Calculated properties

Within r2SCAN meta-GGA, BiNi4O8 in R-3m is found to have a D_calc of 5.99 g cm⁻³ and an atomization energy per atom of 4.37 eV/atom.
Within r²SCAN, against HSE06's band edges, interstitial hydrogen (Hᵢ) in InHgMgCuS₄ in No. 82 is found to have a ΔE_form(H_i, q = +1) at the VBM of 0.33 eV.
MgPt2Sn3 in I-42d was studied in GGA-PBEsol, where its bulk modulus B equals 101 GPa.
Pd₆Te in No. 166 was studied in r2SCAN meta-GGA, where its net magnetic moment μ equals 0.00 μB/atom.